DFT results

One triplet O2 molecule in SiOₓ glass (x = 1.5, simulated as Si<sub>44</sub>O<sub>66</sub>) (site of lowest insertion energy in one supercell, nearest atom of the unperturbed glass 2.83 Å from its center, tightest contact O–O 2.88 Å) was studied in r2SCAN on r2SCAN+rVV10 geometries (remark: not checked against measurements; the glass is a bond-switching model; the search can miss sites where the gas takes an electron or reacts), where its incorporation energy E<sub>inc</sub> (free-gas reference, negative means bound) equals -0.07 eV.
Os on W's site in W2C (space group P-31m) was studied in r²SCAN (remark: not checked against measurements), where its solution energy of Os relative to bulk Os and bulk W equals 1.12 eV.
Within optB86b-vdW on r2SCAN geometries, a gallium-for-niobium substitution (Ga<sub>Nb</sub>) in Al<sub>3</sub>Nb (space group I4/mmm, No. 139) (remark: not checked against measurements) is found to have a solution energy of Ga relative to bulk Ga and bulk Nb of 3.27 eV.
Y on Ti's site in TiAl3 (space group I4/mmm) (rich limits set by the pure elements or spontaneous vacancies, ignoring other compounds) was studied in r²SCAN (remark: not checked against measurements), where its heat of solution of bulk yttrium at the Ti-rich limit equals 1.23 eV and its heat of solution of bulk yttrium at the Al-rich limit equals -0.52 eV.
Within r²SCAN, an extra Au atom in amorphous Al2O3 (charge +3, Fermi level at mid-gap, mean over cells' lowest sites) (remark: not checked against measurements; a learned potential made the glass) is found to have a solution energy with bulk gold as the reference state of 6.73 eV and a solution energy relative to an isolated Au atom of 3.30 eV.
Within PBEsol on r2SCAN geometries, Hf on Ta's site in TaN (space group P-6m2) (rich limits set by the pure elements or spontaneous vacancies, ignoring other compounds) (remark: not checked against measurements) is found to have a heat of solution of bulk hafnium at the Ta-rich limit of -0.31 eV and a heat of solution of bulk hafnium at the N-rich limit of -2.98 eV.
amorphous Ta<sub>50</sub>C<sub>25</sub>N<sub>25</sub> with one added K atom (geometry-optimized from the largest cavities, site average) was studied in r²SCAN (remark: not checked against measurements; a learned potential made the glass), where its solution energy with bulk potassium as the reference state equals 3.41 eV.
I bound to the Pt vacancy in Al<sub>2</sub>Pt (space group Fm-3m, No. 225) (I coordinated by 8 Al, vacancy formation energy included, I from HI releasing H<sub>2</sub>, removed Pt referenced to elemental Pt) was studied in PBEsol on rescaled r2SCAN geometries (remark: not checked against measurements), where its solution energy E<sub>sol</sub> excluding zero-point energy equals 3.07 eV and its energy of solution corrected for zero-point vibrations using r2SCAN frequencies equals 3.07 eV.
A titanium-for-tantalum substitution (Ti<sub>Ta</sub>) in Ta<sub>2</sub>C (space group P-3m1, No. 164) (chemical potentials bounded by the elemental phases or spontaneous vacancy formation, competing compounds not considered) was studied in RPBE on r2SCAN geometries (remark: not checked against measurements), where its heat of solution of bulk titanium at the Ta-rich limit equals -0.12 eV and its heat of solution of bulk titanium at the C-rich limit equals -1.11 eV.
Ag on Zr's site in ZrC (space group Fm-3m) was studied in optB86b-vdW on r2SCAN geometries (remark: not checked against measurements), where its solution energy of Ag relative to bulk Ag and bulk Zr equals 7.26 eV.
Br bound to the Mo vacancy in Mo<sub>3</sub>Si (space group Pm-3n, No. 223) (Br neighboring 6 Mo and 3 Si, vacancy creation included, reference states: Br<sub>2</sub>(g) for added Br, elemental molybdenum for removed Mo) was studied in PBEsol on rescaled r2SCAN geometries (remark: not checked against measurements), where its solution energy E<sub>sol</sub> excluding zero-point energy equals 4.41 eV and its energy of solution corrected for zero-point vibrations using r2SCAN frequencies equals 4.43 eV.
A gallium-for-nitrogen substitution (Ga<sub>N</sub>) in V<sub>2</sub>N (space group P-31m, No. 162) (lowest-energy inequivalent site) was studied in RPBE on r2SCAN geometries (remark: not checked against measurements), where its defect formation energy of dissolved Ga, chemical potentials set by bulk Ga and N<sub>2</sub> equals 6.08 eV.
A ruthenium-for-silicon substitution (Ru<sub>Si</sub>) in TiSi<sub>2</sub> (space group Cmcm, No. 63) (lowest-energy inequivalent site) was studied in r²SCAN (remark: not checked against measurements), where its solution energy of Ru relative to bulk Ru and bulk Si equals -0.02 eV.
A bismuth-for-nitrogen substitution (Bi<sub>N</sub>) in Ti<sub>2</sub>N (space group P4<sub>2</sub>/mnm, No. 136) (chemical potentials bounded by the elemental phases or spontaneous vacancy formation, competing compounds not considered) was studied in PBEsol on r2SCAN geometries (remark: not checked against measurements), where its heat of solution of bulk bismuth at the Ti-rich limit equals 6.61 eV and its heat of solution of bulk bismuth at the N-rich limit equals 11.03 eV.
Sodium in an interstitial position (Na<sub>i</sub>) in Ta<sub>2</sub>N (space group P-31m, No. 162) was studied in PBEsol on r2SCAN geometries (remark: not checked against measurements), where its E<sub>sol</sub>(Na) vs. bulk Na equals 8.73 eV.
An antimony-for-silicon substitution (Sb<sub>Si</sub>) in NiSi<sub>2</sub> (space group Fm-3m, No. 225) was studied in RPBE on r2SCAN geometries (remark: not checked against measurements), where its solution energy of Sb relative to bulk Sb and bulk Si equals 1.74 eV.
Within RPBE on rescaled r2SCAN geometries, B trapped at a vacancy of Ir in IrO2 (space group P42/mnm) (B next to 3 O, including the vacancy's formation, B taken from B2H6 with release of H2, removed Ir referred to the pure element) (remark: not checked against measurements) is found to have a solution energy E<sub>sol</sub> excluding zero-point energy of -1.70 eV and an energy of solution corrected for zero-point vibrations using r2SCAN frequencies of -1.98 eV.
Within optB86b-vdW on r2SCAN geometries, Bi on Al's site in Mo3Al (space group Pm-3n) (rich limits set by the pure elements or spontaneous vacancies, ignoring other compounds) (remark: not checked against measurements) is found to have a heat of solution of bulk bismuth at the Mo-rich limit of 1.91 eV and a heat of solution of bulk bismuth at the Al-rich limit of 2.82 eV.
A nickel-for-gold substitution (Ni<sub>Au</sub>) in Al<sub>2</sub>Au (space group Fm-3m, No. 225) was studied in RPBE on r2SCAN geometries (remark: not checked against measurements), where its solution energy of Ni relative to bulk Ni and bulk Au equals -0.19 eV.
Within r²SCAN, vacancy-trapped carbon in Hf (space group P6<sub>3</sub>/mmc, No. 194) (C coordination: 6 Hf, incl. E<sub>f</sub>(vacancy), C source: CH<sub>4</sub>, H<sub>2</sub> released) (remark: not checked against measurements; a site further from the vacancy may bind it more) is found to have a solution energy E<sub>sol</sub> excluding zero-point energy of 1.80 eV and an E<sub>sol</sub> (with ZPE) of 1.24 eV.
Within RPBE on r2SCAN geometries, a bismuth-for-carbon substitution (Bi<sub>C</sub>) in Ti<sub>2</sub>CN (space group I4<sub>1</sub>/amd, No. 141) (chemically ordered alloy) (remark: not checked against measurements) is found to have a heat of solution of bismuth (references: bulk Bi, diamond-phase carbon) of 9.92 eV.
Within RPBE on r2SCAN geometries, a gallium-for-aluminum substitution (Ga<sub>Al</sub>) in AlSc (space group Pm-3m, No. 221) (remark: not checked against measurements) is found to have a solution energy of Ga relative to bulk Ga and bulk Al of -0.22 eV.
An indium-for-carbon substitution (In<sub>C</sub>) in MoC (space group P-6m2, No. 187) was studied in PBEsol on r2SCAN geometries (remark: not checked against measurements), where its heat of solution of indium (references: bulk In, diamond-phase carbon) equals 9.21 eV.
Within RPBE on r2SCAN geometries, a zirconium-for-titanium substitution (Zr<sub>Ti</sub>) in Ti<sub>5</sub>Si<sub>3</sub> (space group P6<sub>3</sub>/mcm, No. 193) (most favorable crystallographically distinct site, rich conditions limited only by the pure elements or spontaneous vacancies, no other intermetallics or compounds included) (remark: not checked against measurements) is found to have a heat of solution of bulk zirconium at the Ti-rich limit of -0.13 eV and a heat of solution of bulk zirconium at the Si-rich limit of -1.33 eV.